DFT results

- Al$_{2}$WN$_{4}$ [Cc, monoclinic]: DFT-r2SCAN formation energy -1.02 eV per atom
- KV$_{3}$Te$_{3}$ [P-1, triclinic], (021) slab: r2SCAN+rVV10 specific surface energy 0.32 J m⁻²
- Mg$_{3}$MnScN$_{4}$ [Cm, monoclinic]: DFT-HSE06 average volume per atom 12.4 Å3/atom
- TiO [Pm-3m, cubic]: r2SCAN+U formation energy -2.49 eV per atom; vs lab value: TiO (phase not stated): formation enthalpy = -542.7 kJ/mol (298.15 K)
- MnRhIr [P4/mmm, tetragonal], (110) slab: DFT-r2SCAN specific surface energy 2.52 J m⁻²
- SrPrEuNbO$_{6}$ [P-1, triclinic]: DFT-r2SCAN (remark: not an altermagnet) current spin polarization along the optimal direction 0.00 %, largest altermagnetic band splitting 0.00 eV, mean altermagnetic spin-splitting energy ⟨ΔE⟩ 0.000 eV
- Fe$_{2}$In$_{3}$GaO$_{9}$ [Cmcm, orthorhombic]: r2SCAN+U average volume per atom 11.7 Å3/atom
- MgGaAl$_{2}$ZrN$_{5}$ [R3m, rhombohedral]: DFT-HSE06 computed lowest direct bandgap 3.40 eV, computed electronic band gap E$_{g}$ with SOC included 2.73 eV
- NbSbSe$_{4}$ [P2$_{1}$/m, monoclinic]: r2SCAN+rVV10 average volume per atom 25.3 Å3/atom
- La$_{2}$MnN$_{3}$ [Immm, orthorhombic]: DFT-r2SCAN formation energy -1.28 eV per atom
- B-phase VO$_{2}$, (010) slab: DFT-r2SCAN specific surface energy 0.83 J m⁻²
- V$_{5}$Mn$_{2}$Zn$_{3}$ [P4/nmm, tetragonal]: DFT-r2SCAN average volume per atom 13.8 Å3/atom
- Sc2Pd3PtGa2 [Pmc21], (012) surface: DFT-r2SCAN specific surface energy 1.42 J m⁻²
- Sr$_{3}$Tc$_{4}$O$_{12}$ [R-3m, rhombohedral]: DFT-r2SCAN bulk modulus 199 GPa
- Na$_{4}$Cd$_{2}$Bi$_{2}$O [I4/mmm, tetragonal], (101) slab: r2SCAN+rVV10 (remark: may be polar) specific surface energy 0.57 J m⁻²
- SrGa$_{2}$BiAs [Pm, monoclinic]: r2SCAN+rVV10 formation energy -0.59 eV per atom